Simulation summary

DFT-r2SCAN predicts that Ra2BaTeO6 (Fm-3m) has a calculated VBM–CBM gap of 4.12 eV.
DFT-PBE predicts that monoclinic Cr₃CsS₅ (C2/m, monoclinic) has a volume per atom of 20.1 Å^3/atom.
DFT-r2SCAN gives tetragonal Ta₂CaLi₂O₇ (I4/mmm, tetragonal) a net spin moment of 0.00 μB per atom.
PBE0 gives BaPb2F6 (Pnma) a volume per atom of 17.1 Å^3/atom.
DFT-r2SCAN predicts that tetragonal LiKTe (P4/nmm, tetragonal) has a crystal density of 3.20 g/cm³, a ΔE vs. competing phases of -57 meV/atom and a crystal binding energy relative to isolated atoms of 2.83 eV/atom.
DFT-r2SCAN gives monoclinic Fe₂ZnRb₄GeS₈ (P2, monoclinic) a crystal density of 3.15 g/cm³, a ΔE vs. competing phases of 18 meV/atom and a crystal binding energy relative to isolated atoms of 3.64 eV/atom.
r2SCAN+U fit to orders gives CaFeO2 (I41/amd) (transition: Curie) a θCW (fit to energies of magnetic configurations) of 6 K.
DFT (LDA) predicts that monoclinic CsAs₃F₁₀ (Cm, monoclinic) (compare: mixture) has a DFT-LDA bandgap Eg of 4.03 eV.